ordered ZnSnSb0.5P1.5 (space group C2) was studied in r²SCAN, where its magnetic moment equals 0.00 μB/atom.
Sr11In3Ga4 (space group Fm-3m) was studied in GGA-PBEsol, where its magnetic moment equals 0.00 μB/atom.
Ag2Sr3O5 (space group Immm) was studied in HSE, where its magnetic moment equals 0.00 μB/atom.
Within r²SCAN, Bi2NiMnO6 (space group P21/c) is found to have a magnetic moment of 0.50 μB/atom. Experiment gives Bi2NiMnO6 (C2) a saturation moment per atom of 0.4 μB (bulk).
bismuth(III) telluride (space group Pnma) was studied in HSE06+D3, where its magnetic moment equals 0.00 μB/atom.
MoCaN3 (space group C2/m) was studied in r²SCAN, where its magnetic moment equals 0.00 μB/atom.
V3CaO5 (space group Cmcm) was studied in r²SCAN+rVV10, where its magnetic moment equals 0.00 μB/atom.
Within r²SCAN, CrTiC2 (space group P6_3/mmc) is found to have a magnetic moment of 0.00 μB/atom.